DFT results

Task: estimate the scalar-relativistic r²SCAN result for a free pair of neutral argon and molybdenum atoms (Φ = V/VC, with VC the bare-nucleus Coulomb repulsion, lowest electronic state found) (remark: not checked against measurements).
Answer: screening function at r = 0.6 Å 0.0441, screening function at r = 0.7 Å 0.0317, screening function at r = 0.8 Å 0.0228, screening function at r = 0.9 Å 0.0160, screening function at r = 1 Å 0.0114 and screening function at r = 1.1 Å 0.00833

Q: What does scalar-relativistic r²SCAN give for a free pair of neutral zinc and lanthanum atoms (Φ = V/VC, with VC the bare-nucleus Coulomb repulsion, lowest electronic state found) (remark: not checked against measurements)?
A: The screening function at r = 0.7 Å is 0.0219, the screening function at r = 0.8 Å is 0.0148 and the screening function at r = 0.9 Å is 0.0100.

Task: estimate the scalar-relativistic r²SCAN result for a free pair of neutral manganese and cobalt atoms (Φ = V/VC, with VC the bare-nucleus Coulomb repulsion, lowest electronic state found) (remark: not checked against measurements).
Answer: screening function at r = 0.25 Å 0.189, screening function at r = 0.3 Å 0.146, screening function at r = 0.35 Å 0.116, screening function at r = 0.4 Å 0.0939, screening function at r = 0.45 Å 0.0740 and screening function at r = 0.5 Å 0.0572

Task: estimate the scalar-relativistic r²SCAN result for a free pair of neutral nitrogen and copper atoms (Φ = V/VC, with VC the bare-nucleus Coulomb repulsion, lowest electronic state found) (remark: not checked against measurements).
Answer: screening function at r = 0.125 Å 0.418, screening function at r = 0.15 Å 0.363, screening function at r = 0.2 Å 0.274, screening function at r = 0.25 Å 0.211, screening function at r = 0.3 Å 0.168 and screening function at r = 0.35 Å 0.137